Computed values

Q: What does r²SCAN give for the barium calcium osmium oxide Ba3CaOs2O9 (P-3m1)?
A: The hull distance is 0.0 meV per atom, the cohesive energy of the solid is 5.73 eV/atom, the crystallographic density D_x is 7.69 g/cc and the SOC-corrected formation energy is -2.403 eV/atom.

Task: estimate the r²SCAN result for Sc5BTe4 (I4/m).
Answer: plasma energy ħω_p 2.12 eV, rms Fermi velocity ⟨v_F²⟩^(1/2) 3.63 ×10⁵ m/s, electrical resistivity times electron MFP 44.0 ×10⁻¹⁶ Ω m², min. plasma freq. 1.31 eV, largest principal plasma frequency 3.18 eV and product of bulk resistivity and mean free path (ρ_0λ) along the optimal axis 21.8 ×10⁻¹⁶ Ω m²

Task: estimate the HSE06 result for the Pd-Bi compound Pd3Bi2 (Ibam).
Answer: calculated bandgap 0.00 eV

Q: What does r²SCAN+rVV10 give for the Nd-Bi compound Nd5Bi3 (P6_3/mcm)?
A: The orbital-resolved DOS at E_F for Nd 5d (eV⁻¹ per Nd atom) is 1.18, the orbital-resolved DOS at E_F for Bi 6s (eV⁻¹ per Bi atom) is 0.005 and the orbital-resolved DOS at E_F for Bi 6p (eV⁻¹ per Bi atom) is 0.083.